* CrNaCs₂F₆ (110) surface (space group Fm3̄m, #225), 12.2 Å thick layer: DFT (PBEsol) maximum atom-resolved spin moment 2.503 μ_B
* PuCl₃ (0001) surface (space group P6₃/m, #176), 4.2 Å thick layer: LDA+U maximum atom-resolved spin moment 4.712 μ_B
* Al₂FeLaO₆ (space group R3, #146): DFT (PBEsol) (remark: not the ground state) maximum atom-resolved spin moment 3.868 μ_B
* CrSeBr (space group P3m1, #156), sheet, thickness 1 layer: HSEsol maximum atom-resolved spin moment 3.219 μ_B
* CuBa₂Ge₂O₇ (100) surface (space group P4̄2₁m, #113), 4.2 Å thick layer: DFT (r2SCAN) maximum atom-resolved spin moment 0.602 μ_B
* MoCa₆O₈ (space group I4/mmm, #139): hybrid DFT (HSE06) maximum atom-resolved spin moment 1.626 μ_B
* Cd11InHg4Zn8S24 (space group P3m1): vdW-DF2 (remark: doubtful: the moment doesn't fit the electron count, so bands are partly filled on this k-mesh) maximum atom-resolved spin moment 0.071 μ_B
* NiY₂F₈ (110) surface (space group C2/m, #12), 11.0 Å thick layer: DFT-LDA maximum atom-resolved spin moment 1.680 μ_B
* UNa₂O₃ (010) surface (space group C2/m, #12), 10.2 Å thick layer: DFT (PBEsol) maximum atom-resolved spin moment 1.487 μ_B
* Pt₆Cr₂B (111) surface (space group Fm3̄m, #225), 4.6 Å thick layer: DFT (r2SCAN) (remark: doubtful: the result may have an error that comes from the set-up or the analysis) maximum atom-resolved spin moment 3.496 μ_B
* GdNiO3 (space group R-3c), Sr substituting for Gd, 1 in 8: DFT (r2SCAN) maximum atom-resolved spin moment 6.759 μ_B
* NiLaO₃ (space group C2/c, #15): HISS (remark: doubtful) maximum atom-resolved spin moment 1.248 μ_B
* MnAuK₂Br₆ (space group P1̄, #2): Hartree-Fock maximum atom-resolved spin moment 4.482 μ_B
* Ba3V2O8 (space group R-3m), Zr substituting for Ba (6-fold site), 16.7% Zr: vdW-DF2 (remark: doubtful: the cells may differ in a second way, such as a distortion that only some of them made, so their differences needn't come from the stated change) maximum atom-resolved spin moment 1.762 μ_B
* Np₂NSb (112̄0) surface (space group R3̄m, #166), 10.0 Å thick layer: DFT-LDA (remark: doubtful: the result may have an error that comes from the set-up or the analysis) maximum atom-resolved spin moment 3.006 μ_B
* Ni₂SrF₆ (space group P3̄1m, #162): DFT (r2SCAN) maximum atom-resolved spin moment 1.757 μ_B
* GaCr₃Zn₂Se₈ (space group R3̄m, #166): r²SCAN+rVV10 (remark: not the ground state) maximum atom-resolved spin moment 3.023 μ_B
* Ca₅SrSe₆ (space group C2/m, #12), point defect As_Se (site 1 of 2), substitution level 1/18: DFT (r2SCAN) (remark: doubtful: differences from other cells or methods may come from unequal k-meshes, smearings or other settings) maximum atom-resolved spin moment 0.556 μ_B
* scheelite-type VHoO₄: DFT (PBEsol) maximum atom-resolved spin moment 3.885 μ_B
* Cu₄NiRh (110) surface (space group P4/mmm, #123), 3.6 Å thick layer: PBEsol+SOC maximum atom-resolved spin moment 0.513 μ_B, maximum absolute site-resolved orbital moment m_orb 0.082 μ_B
* In₂FeS₄ (101) surface (space group I4̄2m, #121), 14.8 Å thick layer: hybrid DFT (HSE06) maximum atom-resolved spin moment 3.425 μ_B
* Ca2MnI6 (space group R-3), sheet, 2 layers: HISS maximum atom-resolved spin moment 4.753 μ_B
* NbVO₄ (001) surface (space group P2/c, #13), 7.5 Å thick layer: DFT (r2SCAN) maximum atom-resolved spin moment 1.599 μ_B
* CuTa2O6 (space group P-1), (100) surface, 14.6 Å film: LDA+U (remark: not the ground state) maximum atom-resolved spin moment 0.669 μ_B